[GAM] Zn2HgCdSe4 (I-4): average electron effective mass = 0.04 m_0
[LDA] BeCaPH (P3m1): average electron effective mass = 0.73 m_0
[r2SCAN+D3(BJ)-ATM] Ac4N2O2BrCl (Cm): average electron effective mass = 0.34 m_0
[r2SCAN+D3(BJ)] BaOCl (C2/m) (remark: doubtful): average electron effective mass = 1.21 m_0
[PBEsol] Sr2CaSb2 (P-3m1): average electron effective mass = 0.39 m_0
[r2SCAN] CdHg3Zn2Te6 (P3m1) (remark: doubtful: the gap is so narrow that the bands may be inverted): average electron effective mass = 0.03 m_0
[r2SCAN+D3(BJ)-ATM] HgAg2SiS3Se (Cm): average electron effective mass = 0.19 m_0
[LDA] PdYP (F-43m): average electron effective mass = 0.40 m_0
[HLE17] Si3GeSn2 (I-4m2): average electron effective mass = 0.04 m_0
[HLE16] Cs4TlBr5 (I4) (remark: doubtful): average electron effective mass = 1.02 m_0
[r2SCAN] K2HOCl (P21/m): average electron effective mass = 0.47 m_0
[TASK] AgRbSe (P4/nmm): average electron effective mass = 0.30 m_0